DFT results

A Cl atom (in Cl3Zr; bonded to Zr, and to Si of the surface; one of 2 alike) of reacted ZrCl4 (split into Cl3Zr (on Co and Si) and Cl (on Co and Si)) on clean CoSi₂(111) surface with Si–Co–Si trilayer termination (adsorbed at an areal density of 0.91/nm²) was studied in PBEsol ΔSCF on r2SCAN+rVV10 geometries (remark: not checked against measurements; other products may be lower), where its Cl 2p3/2 binding energy plus the adsorbate-free surface's work function minus the 2p3/2 binding energy of Cl bonded to Zr in gaseous ZrCl₄ equals -2.00 eV.
A Zn atom (neighbours O at 1.95, 2.07 and 2.17 Å; H at 1.65 Å; nearest metal Zn at 2.80 Å; 1.65 Å from the defect) at an O vacancy holding one H (charge 0; as H on metal; the missing O was bonded to 1 In and 3 Zn; nearest metals Zn at 1.9 Å, Zn at 2.0 Å, In at 2.2 Å, Zn at 2.2 Å and Zn at 3.1 Å) in a-InGaZnO (In:Ga:Zn = 5:1:6) was studied in r²SCAN (remark: not checked against measurements; a learned potential made the glass; it may ionize in a larger cell; the isotropic part lacks core polarization; this form is never the stable one in HSE06), where its ⁶⁷Zn isotropic hyperfine parameter A_iso equals 104 MHz, its ⁶⁷Zn hyperfine coupling Axx (smallest-magnitude principal value) equals 97.0 MHz, its intermediate-magnitude ⁶⁷Zn A-tensor principal component equals 98.0 MHz and its principal value of A(⁶⁷Zn) with the largest magnitude equals 118 MHz.
Within ωB97X-D3(BJ), gaseous MoH(OB(OSiH3)2)Cp2 is found to have a magnitude of the dipole moment of 5.16 D.
Within transition-state theory on r2SCAN+rVV10, the reaction Ru(chd)(CO)3 → C9H7O3Ru* + H* (by C-H scission, on the surface's metal atoms; Ru(chd)(CO)3 = tricarbonyl(1,3-cyclohexadiene)ruthenium) at a full inhibitor layer of butylphosphonic acid (bound by BuPO3H2 → PC4H10O3* + ½ H2; 5.6 per nm²), less one molecule per cell, on clean (100)-oriented TiN surface (A = 1.78 nm², P = 10 Pa) (remark: not checked against measurements; from a constrained structure, not a true saddle; the final products' energy is unknown; with estimated vibrations) is found to have a log₁₀ of the net reaction rate per surface site (s⁻¹) at 150 °C, side reactions ignored of -36.9, a log₁₀ of the net reaction rate per surface site (s⁻¹) at 250 °C, side reactions ignored of -30.2 and a log₁₀ of the net reaction rate per surface site (s⁻¹) at 350 °C, side reactions ignored of -25.6.
the rutile TiO₂ (111)[11̄0] symmetric tilt grain boundary was studied in r²SCAN (remark: not checked against measurements; may depend on the cell's size), where its W_sep (to plain, relaxed crystal faces) equals 2.74 J/m^2.
Al(CH₃CH(CH₂)CH₃)I(ad) dissociation to Al(CH₃CH(CH₂)CH₃)(ad) + I(ad) over Al₃Sc(111) (Al/Sc termination) was studied in rev-vdW-DF2 (remark: this method puts whole depositions too far uphill), where its ΔE_rxn (species adsorbed separately) equals -0.07 eV.
A Zn atom (bonded to 4 O; 3.64 Å from the defect) at an O vacancy holding one H (charge +1; as H on metal; the missing O was bonded to 3 In and 1 Zn; nearest metals Zn at 1.9 Å, In at 2.2 Å, In at 2.3 Å, In at 2.7 Å and Zn at 3.6 Å) in amorphous In-Ga-Zn oxide (In:Ga:Zn = 1:1:2) was studied in r²SCAN (remark: such values missed their lab check; a learned potential made the glass; includes a lasting rearrangement of the glass), where its C_Q (e²qQ/h) of ⁶⁷Zn equals 38.8 MHz and its ηQ equals 0.83.
Within DD-r2SCAN, a vacancy of Al next to a vacancy of O in α-Al2O3 (R-3c) (in its lowest form at each charge) (remark: the supercell may bias an open shell's anisotropy; not checked against measurements) is found to have a minimum principal component of the elastic dipole tensor for q = 0 (positive = expansive) of 2.3 eV, a second-largest principal component of the elastic dipole tensor for charge state 0 (positive if the defect expands the lattice) of 6.5 eV and a largest principal value of the elastic dipole tensor in charge state 0 (positive for lattice expansion) of 10.9 eV.
the reactant complex for MoO₂Br₂ + cyclo[NHSiH₂NHSiH₂] → MoO₂(NHSiH₂NHSiH₂Br)Br in the gas phase (singlet; second reactant: a molecular model of a silazane ring of two Si; surface modeled: silicon nitride) was studied in PBE0-D3(BJ)//ωB97X-D3(BJ) (remark: not checked against measurements; a structure keeps a stray imaginary mode), where its enthalpy relative to the separated reactants at 298 K equals -55.7 kJ/mol.
Within HSE06 on r2SCAN geometries, a Ga atom (bonded to 5 O; 3.24 Å from the defect) at an O vacancy holding one H (charge -1; as H on metal; the missing O was bonded to 3 In; nearest metals In at 1.7 Å, In at 1.9 Å, In at 2.4 Å, Ga at 3.4 Å and In at 3.4 Å) in amorphous In-Ga-O with In:Ga = 1:1 (remark: such values missed their lab check; a learned potential made the glass; metals trap two of the electrons, and in HSE06 such forms are almost never as stable as charge +1) is found to have a quadrupole interaction constant C_Q of the ⁷¹Ga nucleus of 18.8 MHz.
Within harmonic transition-state theory on RPBE//rev-vdW-DF2, SiCl₃F* -> SiCl₃* + F* on δ-Ni₂Si(100) with Ni termination, in the b < a < c setting (remark: only an estimate, as no saddle converged) is found to have a log10 of the reverse reaction rate per site in s⁻¹ at unit coverages and 300 °C of 1.3 and a log₁₀ of the surface reaction probability per collision from the gas phase at 300 °C of -13.8.
SiF2 adsorbed on Si(111), with one H on each top Si atom (coverage 0.87 per nm², intact) was studied in RPBE-D3//r2SCAN+rVV10 (remark: not checked against measurements), where its ΔE_ads (negative means binding) equals -0.23 eV.